{"formula": "thermal ALD of Mo on Mo(110) from MoO2Br2, then HI, then H2", "case": "doses: 10 Pa for 2 s then 100 Pa for 10 s then 100 Pa for 10 s, with 5 s purges", "xc": "a mean-field microkinetic model on rev-vdW-DF2 (worse than guessing on published processes)", "remark": "this model missed its lab check; saturation is unsure, as dense layers rebuild the surface; no growth of Mo, with solid MoO2 favoured; that may be false, as this functional puts deposition too far uphill", "net per-cycle Mo growth at 400 °C [atoms/nm²]": 0.00}